Calculated properties

We ran GGA-PBE on the SrY<sub>4</sub>In<sub>5</sub>(110) surface [#123] and found that its workfunction is 3.47 eV.